Calculated properties

Compound; Symmetry; Case; Theory; Result
spinel MgSc₂Se₄; Fd3̄m; -; DFT-r2SCAN; formation energy -1.83 eV per atom
Al1 Fe3 Nb2; P6₃/mmc; (213̄0) surface; DFT-r2SCAN; surface energy 2.63 J/m²